Computed values

crystal & space group & theory & result & experiment \\
\hline
Y$_{4}$Zn$_{5}$Ge$_{6}$ & Cmc2$_{1}$ & r2SCAN & electronic DOS at the Fermi energy 0.082 per eV per atom & - \\
Sc$_{2}$MnInC & P4/mmm & r2SCAN & Im ε$_{inter}$ at ħω = 0.5 eV 9.6; Im ε$_{inter}$ at ħω = 0.75 eV 27; Im ε$_{inter}$ at ħω = 1 eV 19; Im ε$_{inter}$ at ħω = 1.25 eV 14; Im ε$_{inter}$ at ħω = 1.5 eV 14; Im ε$_{inter}$ at ħω = 2 eV 18 & - \\
BaNiTiS$_{3}$ & Cmcm & r2SCAN & mean Bader charge on barium atoms 1.43 e; mean Bader charge on nickel atoms 0.35 e; mean Bader charge on titanium atoms 1.76 e; mean Bader charge on sulfur atoms -1.18 e & - \\
CaTi$_{2}$O$_{4}$ & Pnma & r²SCAN+U & effective mass of holes in the b direction 2.4 m_0; hole effective mass along the c axis 34 m_0 & - \\
Ag$_{6}$SeSF$_{2}$ & P1 & r2SCAN & second-order elastic constant C$_{11}$ 50.9 GPa; second-order elastic constant C$_{12}$ 39.2 GPa; second-order elastic constant C$_{13}$ 38.1 GPa; second-order elastic constant C$_{22}$ 70.7 GPa; second-order elastic constant C$_{23}$ 47.8 GPa; second-order elastic constant C$_{33}$ 64.6 GPa & - \\
Na$_{3}$LiNp$_{3}$Se$_{8}$ & R$\bar{3}$m & r²SCAN+rVV10 & modulus of the Np atomic spin moment with SO coupling 2.87 Bohr magnetons & - \\
Y$_{2}$PdGe$_{3}$ & Pmm2 & r2SCAN & real permittivity ε′ at 633 nm 1.3; absorptive part ε$_{2}$ of the complex permittivity for 633 nm light 20 & - \\
MgZrRh & Pnma & r2SCAN & Zr NQCC (absolute value) 18.7 MHz; highest-frequency Zr NQR line 5.59 MHz; principal component of the electric field gradient at the rhodium site 8.73 ×10²¹ V/m²; asymmetry parameter of the electric field gradient at Rh 0.81 & - \\
Mn$_{2}$NiRhN & P4/mmm & r2SCAN & reflection dip wavelength λ$_{dip}$ 440 nm; reflectivity at the dip wavelength 49 % & - \\
Ti2Ta4W3 & P-3m1 & r2SCAN & real permittivity ε′ at 633 nm 0.20; absorptive part ε$_{2}$ of the complex permittivity for 633 nm light 15 & - \\
BiS & Pnma & r²SCAN+rVV10 & E_above_hull 117 meV/atom; cohesive energy of the solid 3.07 eV/atom; ρ$_{calc}$ 7.27 g/cm3; SOC-corrected formation energy -0.183 eV/atom & BiS (phase not stated): density 7.7 g/cm³ \\
La$_{2}$PtZn & P2$_{1}$/m & r2SCAN & D(E$_{F}$) with spin-orbit interaction 0.69 per eV per atom; atomization energy per atom with SOC 4.36 eV/atom & - \\
Ca$_{2}$CdAsP & Cmc2$_{1}$ & r²SCAN+rVV10 & density of states effective mass for electrons 0.60 m_0; effective conduction band density of states (300 K) 1.2e+19 per cm³; energy difference between the first and second conduction bands 0.00 eV; m$_{h}$ 0.51 m_0; valence-band density-of-states effective mass 0.65 m_0; valence-band effective DOS at room temperature 1.3e+19 per cm³ & - \\
Ca$_{2}$Cu$_{3}$AgSb$_{4}$ & P$\bar{4}$m2 & r2SCAN & Im ε$_{inter}$ at ħω = 3 eV 18; Im ε$_{inter}$ at ħω = 5 eV 6.6 & - \\
CaYCuSe$_{2}$S & Cmcm & r2SCAN & second-order elastic constant C$_{11}$ 134 GPa; second-order elastic constant C$_{12}$ 35.9 GPa; second-order elastic constant C$_{13}$ 28.9 GPa; second-order elastic constant C$_{22}$ 97.6 GPa; second-order elastic constant C$_{23}$ 38.0 GPa; second-order elastic constant C$_{33}$ 105 GPa & - \\
Ba5PdAu & C2/c & r2SCAN & D(E$_{F}$) with spin-orbit interaction 0.55 per eV per atom & - \\